HISS gives the (110) surface plane of CdAs2 (cadmium diarsenide) in Pna2_1, orthorhombic (slab thickness = 9.9 Å) (remark: doubtful: it includes the strain energy of another functional's geometry) a surface energy of 0.48 J/m2.

r2SCAN+SOC predicts that the (010) surface of V5Ir in Cmmm (18.7 Å film) has a surface energy of 3.30 J/m2.

PBEsol gives Mg4NiO5 (100) in C2/m, monoclinic (slab thickness = 17.1 Å) a surface energy of 3.13 J/m2.

HSE06 predicts that PbMn2Cl6 (11-20) in P-31m, trigonal (slab thickness = 9.7 Å) has a surface energy of 0.19 J/m2.